Crystal  Symmetry  Case  Functional  Density of states within about 0.4 eV of the Fermi level [states/eV per atom]
Zr2PdGe2  C2/m  substitutional Si impurity at the Ge site (next to 1 Ge, 3 Pd and 5 Zr), 1 in 12  HSE06 hybrid DFT  0.350